Task: estimate the DFT-r2SCAN result for tetragonal FeNi2Al4 (space group I4/mmm).
Answer: crystal density 5.043 g/cm³, avg. NN distance rNN 2.468 Å, lattice parameter along the a axis 5.655 Å, c-axis lattice parameter 5.790 Å and average Ni-site bond length (8 nearest neighbors) 2.468 Å